Simulation summary

crystal & space group & case & functional & remark & result \\
\hline
DyNi2P2 & I4/mmm & - & r2SCAN meta-GGA & - & density of states within about 0.2 eV of the Fermi level 1.027 states/eV per atom; spin polarisation near the Fermi level -67.72 %; largest spin moment on one atom 4.822 μB \\
LiTaRuSi & F-43m & (110)-oriented surface, thickness t = 19.1 Å & DFT (PBEsol) & - & work function 3.71 eV \\
Mg3Au2In2Ge2 & Cm & - & HSE06 hybrid DFT & - & density of states within about 0.4 eV of the Fermi level 0.260 states/eV per atom \\
Ta2TiNb3W8Cr2 & Pm & - & DFT (PBEsol) & - & calculated band gap 0.00 eV \\
ordered Cd0.2Hg0.8Se0.3S0.5Te0.2 & C2 & - & r2SCAN meta-GGA & - & volume 28.7 Å³ per atom \\
CsYbI3 & Pnma & (001)-oriented surface, thickness t = 8.3 Å & HSE12 & 4f levels left out & calculated band gap 5.13 eV \\
Ac4CuAg3O4SeS3 & Cm & - & r2SCAN meta-GGA & - & energy of formation -2.24 eV per atom \\
IrRhGe4 & I41/amd & (010) surface, 8.3 Å film & HSE06 hybrid DFT & - & density of states within about 0.2 eV of the Fermi level 0.339 states/eV per atom \\
B4PAs2Sb & Cm & - & DFT (PBEsol) & - & volume 14.0 Å³ per atom \\
WCoRh & Imm2 & - & r2SCAN+rVV10 & - & net moment 0.49 μB per atom \\
Ir2B3 & P63/mmc & - & DFT (PBEsol) & without LO-TO splitting & top optical phonon 672 cm⁻¹ \\
GdPd2Ge2 & Fmmm & - & HSE06 hybrid DFT & - & net moment 1.44 μB per atom \\